First-principles data

According to r2SCAN+rVV10, Pm-3m TiTc(100) on P-3m1 SnS2(0001) has a minimum atom–atom distance between film and substrate of 2.40 Å and an interface dipole potential step ΔV of -2.16 eV.